Simulation summary

Q: What does r2SCAN+rVV10 give for a free-standing (111) slab of polar orthorhombic (Pca21) Hf0.5Zr0.5O2 with 5 cation layers (polar axis c, Hf and Zr in alternate planes, at -1.5% biaxial strain, bare) (remark: not checked against measurements)?
A: The mean d(M–O_2c) at the P⁻ surface is 1.99 Å, the mean Bader charge on O atoms coordinated to 2 cations on the negatively poled surface is -1.25 e, the mean d(M–O_3c) at the P⁻ surface is 2.13 Å, the mean Bader charge on O atoms coordinated to 3 cations on the negatively poled surface is -1.33 e, the mean d(M–O_4c) at the P⁻ surface is 2.19 Å and the mean Bader charge on O atoms coordinated to 4 cations on the negatively poled surface is -1.34 e.

Task: estimate the r2SCAN+rVV10 result for a free-standing (110) film of 4 cation layers cut from polar orthorhombic (Pca21) HfO2 (polar axis c, bare) (remark: not checked against measurements).
Answer: average metal–oxygen bond distance for surface O bonded to 2 cations 1.99 Å, mean Bader charge of 2-coordinate oxygen at the surface -1.25 e, average metal–oxygen bond distance for surface O bonded to 3 cations 2.10 Å and mean Bader charge of 3-coordinate oxygen at the surface -1.31 e

Task: estimate the r2SCAN+rVV10 result for a free-standing (100) film of 8 cation layers cut from monoclinic (P21/c) ZrO2 (bare) (remark: not checked against measurements).
Answer: average metal–oxygen bond distance for surface O bonded to 2 cations 1.98 Å, mean Bader charge of 2-coordinate oxygen at the surface -1.21 e, average metal–oxygen bond distance for surface O bonded to 4 cations 2.25 Å and mean Bader charge of 4-coordinate oxygen at the surface -1.39 e